First-principles data

Formula	Space group	Case	Functional	Result
Mg3Ni2Ga	Fd-3m	-	r2SCAN with the coupling to phonons	Sommerfeld coefficient γ (r2SCAN, SOC-corrected where applicable) 6.55 mJ/(mol K²)
CuSr2GeSi2	Pmm2	spin-orbit: if heavy	r2SCAN with the coupling to phonons	Sommerfeld coefficient γ (r2SCAN, SOC-corrected where applicable) 6.16 mJ/(mol K²)
Sc3GeSe2	Immm	-	r2SCAN with the coupling to phonons	Sommerfeld coefficient γ (r2SCAN, SOC-corrected where applicable) 5.44 mJ/(mol K²)
NbZrSi	Pnma	-	r2SCAN with the coupling to phonons	Sommerfeld coefficient γ (r2SCAN, SOC-corrected where applicable) 5.43 mJ/(mol K²)
TaScC2	R-3m	-	Eliashberg theory (on r2SCAN's linear response, with PBEsol's spin-orbit correction)	Sommerfeld coefficient γ (r2SCAN, SOC-corrected where applicable) 1.66 mJ/(mol K²); superconducting transition temperature from anisotropic Eliashberg theory in r2SCAN, including any correction for spin-orbit coupling 0.0 K; total EPC strength 0.26; Tc (isotropic Migdal–Eliashberg) 0.0 K; r2SCAN λ⟨ω²⟩ with spin-orbit correction where applied 608 meV²; r2SCAN logarithmically averaged phonon energy ħω_log, with the spin-orbit coupling correction if any 32.5 meV
SnInO2	R-3m	-	Eliashberg theory (on r2SCAN's linear response, with PBEsol's spin-orbit correction)	Sommerfeld coefficient γ (r2SCAN, SOC-corrected where applicable) 1.81 mJ/(mol K²); superconducting transition temperature from anisotropic Eliashberg theory in r2SCAN, including any correction for spin-orbit coupling 2.4 K; total EPC strength 0.59; Tc (isotropic Migdal–Eliashberg) 1.6 K; relative spread of the superconducting gap over the Fermi surface (r2SCAN, with any SOC correction) 124 %; clean-limit London penetration depth (r2SCAN, with any spin-orbit correction) 44 nm
InRh3Sc2	P-3m1	-	r2SCAN with the coupling to phonons	Sommerfeld coefficient γ (r2SCAN, SOC-corrected where applicable) 2.76 mJ/(mol K²)
ZrY5N4	C2/m	-	r2SCAN with the coupling to phonons	Sommerfeld coefficient γ (r2SCAN, SOC-corrected where applicable) 9.58 mJ/(mol K²)
Nb8Tc	I4/mmm	-	r2SCAN with the coupling to phonons	Sommerfeld coefficient γ (r2SCAN, SOC-corrected where applicable) 58.27 mJ/(mol K²)
Hf2S	P-3m1	-	Eliashberg theory (on r2SCAN's linear response, with PBEsol's spin-orbit correction)	Sommerfeld coefficient γ (r2SCAN, SOC-corrected where applicable) 1.85 mJ/(mol K²); superconducting transition temperature from anisotropic Eliashberg theory in r2SCAN, including any correction for spin-orbit coupling 0.0 K; r2SCAN electron-phonon coupling constant λ including any spin-orbit correction 0.19; r2SCAN-based isotropic Migdal–Eliashberg critical temperature corrected for spin-orbit interaction where applicable 0.0 K; twice the first moment of the Eliashberg function α²F(ω) 73.6 meV²; r2SCAN logarithmically averaged phonon energy ħω_log, with the spin-orbit coupling correction if any 15.9 meV
HfPd5Ge	P4/mmm	-	Eliashberg theory (on r2SCAN's linear response, with PBEsol's spin-orbit correction)	Sommerfeld coefficient γ (r2SCAN, SOC-corrected where applicable) 3.32 mJ/(mol K²); superconducting transition temperature from anisotropic Eliashberg theory in r2SCAN, including any correction for spin-orbit coupling 0.0 K; total EPC strength 0.14; r2SCAN-based isotropic Migdal–Eliashberg critical temperature corrected for spin-orbit interaction where applicable 0.0 K; r2SCAN λ⟨ω²⟩ with spin-orbit correction where applied 41 meV²; logarithmic average phonon frequency ω_log 14.3 meV
AuMg6	Cmcm	-	Eliashberg theory (on r2SCAN's linear response, with PBEsol's spin-orbit correction)	Sommerfeld coefficient γ (r2SCAN, SOC-corrected where applicable) 5.94 mJ/(mol K²); superconducting transition temperature from anisotropic Eliashberg theory in r2SCAN, including any correction for spin-orbit coupling 0.0 K; total EPC strength 0.24; Tc (isotropic Migdal–Eliashberg) 0.0 K; r2SCAN λ⟨ω²⟩ with spin-orbit correction where applied 111 meV²; r2SCAN logarithmically averaged phonon energy ħω_log, with the spin-orbit coupling correction if any 16.5 meV